DFT results

Task: estimate the r2SCAN result for Ti3V2N4 [C2/m].
Answer: elastic constant C$_{44}$ 153 GPa, elastic constant C$_{55}$ 120 GPa, elastic constant C$_{66}$ 215 GPa, elastic constant C$_{15}$ 15.4 GPa, elastic constant C$_{25}$ 8.5 GPa and elastic constant C$_{35}$ 25.4 GPa

Task: estimate the r2SCAN+U+rVV10 result for Zn2MnBr6 [Ibam].
Answer: 3d orbital population per Zn atom (occupied states) 10, occupied Zn 3d band centre relative to the VBM -5.62 eV, 3d orbital population per Mn atom (occupied states) 5.2, occupied Mn 3d band centre relative to the VBM -2.85 eV, 4p orbital population per Br atom (occupied states) 5.6 and occupied Br 4p band centre relative to the VBM -1.62 eV

Q: What does r2SCAN give for FePt [#141]?
A: The spectral reflectance R(λ) at 450 nm is 60 %, the spectral reflectance R(λ) at 550 nm is 56 %, the spectral reflectance R(λ) at 633 nm is 57 % and the spectral reflectance R(λ) at 650 nm is 57 %.

Task: estimate the r2SCAN result for EuO$_2$S$_2$SrZn$_2$ [#156].
Answer: DOS at the Fermi level 0.13 per eV per atom